DFT results

TaV7 [I4/mmm] (+4.5% shear strain between [001] and [100]) was studied in SevenNet-l3i5 (machine-learned potential), where its energy relative to the unstrained structure equals 3.526 meV per atom and its τ_shear equals 1.778 GPa.
Pb4HgTe5 [I4/mmm, No. 139] (+2% biaxial strain in the (001) plane) was studied in r2SCAN meta-GGA, where its energy relative to the unstrained structure equals 7.888 meV per atom and its average in-plane stress (σxx + σyy)/2 (tensile > 0) equals 1.784 GPa.
Within PET-OMat-S (machine-learned potential), CrRuIrGa [R3m, No. 160] (+2% uniaxial strain along [1-100]) is found to have an energy relative to the unstrained structure of 4.845 meV per atom and a uniaxial normal stress (compression negative) of 5.570 GPa.
ZnBi2 [P-3m1, No. 164] (+1.8% shear strain between [1-100] and [0001]) was studied in r2SCAN meta-GGA (remark: doubtful), where its energy relative to the unstrained structure equals -9.226 meV per atom.
Lu3O [P63/mcm] (+1.6% biaxial strain in the (10-10) plane, other dimensions held) was studied in PET-OMat-S (machine-learned potential), where its energy relative to the unstrained structure equals 5.340 meV per atom and its average in-plane stress (σxx + σyy)/2 (tensile > 0) equals 2.369 GPa.
Within PET-OMAD-S (machine-learned potential), Nb2MoO8 [Cmm2] (+1% biaxial strain in the (001) plane) is found to have an energy relative to the unstrained structure of 3.614 meV per atom and an average in-plane stress (σxx + σyy)/2 (tensile > 0) of 4.169 GPa.
Within r2SCAN meta-GGA, UCo2Si2 [Fmmm, No. 69] (+3% biaxial strain in the (001) plane) (remark: doubtful) is found to have an energy relative to the unstrained structure of 22.70 meV per atom and an average in-plane stress (σxx + σyy)/2 (tensile > 0) of 7.919 GPa.
HoSCl [Pmmn] (-0.75% uniaxial strain along [001]) was studied in rev-vdW-DF2 (remark: doubtful), where its energy relative to the unstrained structure equals 0.233 meV per atom.
Within MACE-MPA-0 (machine-learned potential), Fe6SnSi [P4/mmm] (+3.6% uniaxial strain along [110]) is found to have an energy relative to the unstrained structure of 4.220 meV per atom and a uniaxial normal stress (compression negative) of 2.890 GPa.
Within PBEsol+U, anatase (TiO2) (-1% biaxial strain in the (001) plane) is found to have an energy relative to the unstrained structure of 2.256 meV per atom and an average in-plane stress (σxx + σyy)/2 (tensile > 0) of -3.045 GPa.
Within CHGNet 0.3.0 (machine-learned potential), D019 Fe3Ga (+2% uniaxial strain along [0001], other dimensions held) is found to have an energy relative to the unstrained structure of 2.675 meV per atom and a uniaxial normal stress (compression negative) of 3.434 GPa.
Within PET-OMat-S (machine-learned potential), MoNi7 [P-6m2] (-1% biaxial strain in the (0001) plane) is found to have an energy relative to the unstrained structure of 3.005 meV per atom and an average in-plane stress (σxx + σyy)/2 (tensile > 0) of -4.373 GPa.